Simulation summary

Within r2SCAN+U shifted to the HSE06 gap, HfFeF6 (P-1) is found to have a principal refractive index at 589 nm (56° from a) of 1.48, a principal refractive index at 589 nm (34° from a) of 1.49 and a 589 nm refractive index for polarization 34° off the c-axis of 1.50.
Within r2SCAN+rVV10 shifted to the HSE06 gap, PmHICl (R3m) is found to have a real part of the refractive index at 589 nm with the electric field perpendicular to c of 2.27 and a c-axis refractive index at 589 nm of 2.17.
Within r2SCAN shifted to the HSE06 gap, VPaTlO5 (C2/c) is found to have a c-axis refractive index at 589 nm of 2.20, a n(589 nm) for E ⊥ bc of 2.36 and a refractive index along the b axis at 589 nm of 2.40.
CaPuB2O6 (R-3) was studied in r2SCAN shifted to the HSE06 gap, where its real part of the refractive index at 589 nm with the electric field perpendicular to c equals 1.88 and its c-axis refractive index at 589 nm equals 1.80.
Within r2SCAN+rVV10 shifted to the HSE06 gap, GaInCa2Te5 (Cmc21) is found to have a refractive index n along [100] at λ = 589 nm of 3.61, a refractive index along the b axis at 589 nm of 3.36 and a c-axis refractive index at 589 nm of 3.37.
CdBr2 (R-3m) was studied in r2SCAN+rVV10 shifted to the HSE06 gap, where its real part of the refractive index at 589 nm with the electric field perpendicular to c equals 2.06 and its c-axis refractive index at 589 nm equals 2.03.
Within r2SCAN shifted to the HSE06 gap, β-Cu2As2O7 is found to have a 589 nm refractive index for polarization 25° off the c-axis of 1.92, a refractive index along the b axis at 589 nm of 1.92 and a principal refractive index at 589 nm (19° from a) of 2.04.
Within r2SCAN+rVV10 shifted to the HSE06 gap, TmDy2K3Se6 (C2/m) is found to have a refractive index along c* at a wavelength of 589 nm of 2.30, a refractive index n along [100] at λ = 589 nm of 2.47 and a refractive index along the b axis at 589 nm of 2.47.